DFT results

| crystal | system | method | remark | E_form from 0.5 perovskite-type SrTiO3 and 0.5 perovskite-type SrHfO3 [meV per formula unit] |
|---|---|---|---|---|
| perovskite SrTiO3 with 4 Ti replaced by Hf in a supercell of 8 formula units | one SQS supercell, lattice and ions fully relaxed | r²SCAN+rVV10 | not checked against measurements | 78.5 |